1. a-GaZnO (Ga:Zn = 2:1), Ga atom (bonded to 4 O; 3.71 Å from the defect) at interstitial H (charge -1; as a hydroxyl; nearest metals Zn at 2.3 Å, Ga at 2.4 Å, Ga at 2.5 Å, Ga at 2.7 Å and Ga at 2.8 Å): DFT (r2SCAN) (remark: such values missed their lab check; a learned potential made the glass; metals trap two of the electrons; includes a lasting rearrangement of the glass) quadrupole coupling C_Q of ⁷¹Ga 22.1 MHz, field-gradient asymmetry η 0.51
2. a-GaZnO (Ga:Zn = 5:1), Ga atom (bonded to 5 O; 3.34 Å from the defect) at interstitial H (charge +1; as a hydroxyl; nearest metals Ga at 2.4 Å, Ga at 2.5 Å, Ga at 2.9 Å, Ga at 3.0 Å and Ga at 3.0 Å): DFT (r2SCAN) (remark: such values missed their lab check; a learned potential made the glass) quadrupole coupling C_Q of ⁷¹Ga 4.8 MHz, field-gradient asymmetry η 0.65